Computed values

LAK gives blue gold (AuIn₂) (remark: doubtful) a density of states within about 0.4 eV of the Fermi level of 0.295 states/eV per atom. DFT (PBEsol) predicts that a neutral Ni interstitial in monoclinic TiMoNi₄Si₉ (Cm, #8) (45-atom cell) has a density of states within about 0.4 eV of the Fermi level of 0.378 states/eV per atom. SOGGA gives cubic ScZrRuFe (F4̄3m, #216) (remark: doubtful) a density of states within about 0.4 eV of the Fermi level of 0.985 states/eV per atom. DFT (r2SCAN) predicts that Au substituting for Ni (next to 4 Co, 4 Ni and 4 Pd) in FeCo2PdNi4 (P-4m2) (1 in 16) has a density of states within about 0.4 eV of the Fermi level of 0.756 states/eV per atom, a spin polarisation near the Fermi level of -63.41 %, a net spin moment of the cell of 38.73 μB and a largest spin moment on one atom of 3.070 μB. MS0 predicts that Pd-site Sn in tetragonal TiPd₂ (I4/mmm, #139) (1 in 18) has a density of states within about 0.4 eV of the Fermi level of 0.504 states/eV per atom. DFT (r2SCAN) gives monoclinic tantalum carbosulfide (Ta₂CS₂) (C2/m, #12) a density of states within about 0.4 eV of the Fermi level of 0.241 states/eV per atom. DFT (r2SCAN) predicts that Al substituting for Bi in La2BiO2 (I4/mmm) (1 in 5) has a density of states within about 0.4 eV of the Fermi level of 0.292 states/eV per atom. MS-PBEl predicts that tetragonal ScPt₆In (P4/mmm, #123) has a density of states within about 0.4 eV of the Fermi level of 0.579 states/eV per atom. BEEF-vdW gives Au-site Zr in cubic AuCu (Pm3̄m, #221) (1 in 16) a density of states within about 0.4 eV of the Fermi level of 0.323 states/eV per atom. WC predicts that Nb-site Bi (site 2 of 2) in trigonal Nb₂TiSiC₄ (P3m1, #156) (1 in 8) has a density of states within about 0.4 eV of the Fermi level of 0.413 states/eV per atom. hybrid DFT (HSE06) gives tetragonal TiAg₈ (I4/mmm, #139) (remark: doubtful: the run may have ended in a false, metastable or unconverged electronic or spin state) a density of states within about 0.4 eV of the Fermi level of 0.394 states/eV per atom, a spin polarisation near the Fermi level of 25.52 % and a largest spin moment on one atom of 1.566 μB. DFT (r2SCAN) predicts that monoclinic TaPt₂S₂Se₄ (Cm, #8) has a density of states within about 0.4 eV of the Fermi level of 0.365 states/eV per atom.